DFT results

Task: estimate the DFT (r2SCAN) result for Li3Mg3P2N in I-4m2.
Answer: volume per atom 14 A^3/atom

Q: What does DFT (r2SCAN) give for Au4BaK in P6/mmm, No. 191?
A: The calculated band-gap energy is 0.0 eV.

Q: What does DFT (r2SCAN) give for elpasolite-type N2H8NaGaF6?
A: The volume per atom is 8 A^3/atom.

Task: estimate the HSE06, of the electrons alone, at long wavelengths result for elpasolite BiKCs2F6.
Answer: double refraction 0.000 and n 1.480

Task: estimate the hybrid DFT (HSE06) result for NbTl3Te4 in I-43m, No. 217.
Answer: calculated minimum direct band gap 1.82 eV and calculated E_gap with SO coupling 1.54 eV

Task: estimate the DFT (r2SCAN) result for HgPbI4 in C2/m, No. 12.
Answer: average intralayer effective mass of electrons at the r²SCAN level 0.38 m_0

Task: estimate the a thermal average over PBEsol's bands (fitted to HSE06's) result for InScRb2O4 in P-3m1, No. 164 (carriers: electrons).
Answer: electron conductivity effective mass (HSE06) 0.485 m_0

Q: What does DFT (r2SCAN) give for linzhiite (FeSi2) (remark: the magnetic order is undecided)?
A: The maximum local magnetic moment is 0.18 Bohr magnetons, the μ_0M_s is 0.05 T, the absolute spin polarisation at the Fermi level is 73 % and the energy of the lowest non-ferromagnetic order relative to the ferromagnetic state is 0.0 meV per magnetic atom.